Computed values

Cr2 N4 Ti1 V1 (Pmmm), at p = 6 GPa by r²SCAN => density of states within about 0.2 eV of the Fermi level 0.565 states/eV per atom, spin polarisation near the Fermi level 53.75 %, largest spin moment on one atom 2.750 μB
Fe2 Si1 Zn1 (P4/mmm), +1.5% axial strain in the [001] direction by TM => density of states within about 0.2 eV of the Fermi level 0.893 states/eV per atom, mean Fermi velocity 2.830 10⁵ m/s, spin polarisation near the Fermi level -69.04 %, largest spin moment on one atom 0.719 μB, energy relative to the unstrained cell 1.299 meV/atom, uniaxial stress, positive in tension 2.510 GPa
CoAs2O6 (P-31m) by GGA-PBEsol => shear modulus (Hill average) 77.83 GPa, Young's modulus (Hill average) 202.6 GPa, elastic constant C11 360.3 GPa, elastic constant C12 172.8 GPa, elastic constant C13 83.89 GPa, elastic constant C33 215.9 GPa
In5GaP6 (C2/m) by PET-MAD-S 1.6 (machine-learned potential) => lowest optical phonon at the zone centre (negative if imaginary) -151.4 cm⁻¹
Al3 Co1 Ti2 (Cmmm) by GGA-PBEsol => energy of formation -0.38 eV per atom
Ag2 Al1 Cu1 Sc4 (R-3m) by PET-OMat-S (machine-learned potential) => energy of formation -0.32 eV per atom
Cu2 In2 Pd1 (R-3m) by r²SCAN => volume 16.2 Å³ per atom
Cr7 Pt1 (I4/mmm) by GGA-PBEsol (remark: doubtful) => calculated band gap 0.00 eV
Hf1 Ni2 Si2 (I4/mmm), under uniaxial strain of +1% in the [110] direction, other dimensions fixed by SG4 => density of states within about 0.2 eV of the Fermi level 0.523 states/eV per atom, energy relative to the unstrained cell 1.082 meV/atom, uniaxial stress, positive in tension 2.805 GPa
Sn2SeTe, sheet by HSE06 => electron affinity 3.39 eV
pyrite-type PbO2 (Pa-3), +1% axial strain in the [111] direction by HSE06 => calculated band gap 0.00 eV [measured: unstrained PbO2 (β, P42/mnm): optical gap 1.7 eV]
As1 Sb2 Se1 Y4 (P2/m) by PET-MAD-S 1.6 (machine-learned potential) => lowest optical phonon at the zone centre (negative if imaginary) 66.47 cm⁻¹
La4 P1 Se3 (I4/mmm), +0.75% (001) biaxial strain by r2SCAN+D3(BJ)-ATM => density of states within about 0.2 eV of the Fermi level 0.495 states/eV per atom
Ba2SnIn (Cm), -3% uniaxial strain along [100] by r²SCAN => volume 46.5 Å³ per atom
Re1 S1 Se1 (Pm), fixed WSSe cell by r2SCAN+D3(BJ) => mean distance to the nearest neighbour 2.425 Å, mean distance from the Re site to its 6 nearest neighbours 2.472 Å
Cu1 Ge6 Y2 (Amm2) by r2SCAN-L => density of states within about 0.2 eV of the Fermi level 0.229 states/eV per atom